Within r²SCAN+rVV10, the Cu monomer at an A step (square microfacet) on Mg(0001) (remark: this method missed its lab check on metal adatoms; one such structure, met by chance) is found to have an adsorption energy relative to the gas-phase atom after incorporation into or restructuring of the surface of -3.611 eV.